Computed values

| compound | space group | case | method | result |
|---|---|---|---|---|
| TaVPd2 | P4mm | - | r2SCAN meta-GGA | density 12.09 g/cm³; mean distance to the nearest neighbour 2.634 Å; mean distance from Ta to its 14 nearest neighbours 2.903 Å; mean distance from V to its 14 nearest neighbours 2.873 Å |
| Ba2Cl5 | Ibam, #72 | - | PET-MAD-S 1.6 (machine-learned potential) | lowest optical phonon at the zone centre (negative if imaginary) 59.71 cm⁻¹ |
| SnPb2Br6 | R-3m, #166 | 3 GPa | rVV10 | calculated band gap 1.8 eV |
| MgRuNi2C | P4/mmm | - | PET-OMat-S (machine-learned potential) | lowest optical phonon at the zone centre (negative if imaginary) 145.1 cm⁻¹ |
| SnPb3S4 | R-3m, #166 | 4 GPa | DFT-LDA | volume 23 Å³/atom |
| Al2MgO4 spinel | - | under uniaxial strain of -3% in the [111] direction | HSE06 hybrid DFT | calculated band gap 7.2 eV |
| Ag2Hg2P2Se3S5 | P1 | - | DFT-LDA | calculated band gap 1.2 eV |
| Ti2NbTe2 | I4/mmm | - | r2SCAN+D3(BJ) | lowest optical phonon at the zone centre (negative if imaginary) 62.62 cm⁻¹ |